crystal  symmetry  case  theory  remark  result
aluminum nitride (AlN)  -  Hf_{Al}, net spin moment: 1 μB for charge 0, 2 μB for charge -1  HSE06  the spin is unsure; such barriers missed their lab check, and real ones can be far lower  electron capture barrier Eb (classical, CCD, initial charge state q = 0) 0.15 eV; activation barrier for capture of an electron at charge 0, Marcus model 0.14 eV
monoclinic HfO2  P21/c  Sr on Hf's site next to interstitial Li, net spin 1 μB at charge 0 and 0 μB at charge -1, in a metastable form at charge -1  HISS  one charge is never the lowest (negative U); such barriers missed their lab check, and real ones can be far lower  electron capture barrier Eb (classical, CCD, initial charge state q = 0) 1.45 eV; activation barrier for capture of an electron at charge 0, Marcus model 1.91 eV
cubic yttrium oxide  -  Zr_{Y}, at the Y site with 6 O neighbors (average distance 2.28 Å), spin moment 0 μB in the +1 charge state and 1 μB in the 0 charge state, with the +1 charge state in a metastable structure  r2SCAN  from an extrapolated curve; such barriers missed their lab check, and real ones can be far lower  electron capture barrier Eb (classical, CCD, initial charge state q = +1) 0.11 eV; activation barrier for capture of an electron at charge +1, Marcus model 0.12 eV
α-alumina  R-3c, No. 167  Si_{Al}, net spin moment: 0 μB for charge +1, 1 μB for charge 0  r2SCAN  one charge is never the lowest (negative U); from an extrapolated curve; such barriers missed their lab check, and real ones can be far lower  electron capture barrier Eb (classical, CCD, initial charge state q = +1) 0.45 eV; activation barrier for capture of an electron at charge +1, Marcus model 0.43 eV; non-radiative hole-capture barrier by Marcus theory, starting from charge state 0 1.90 eV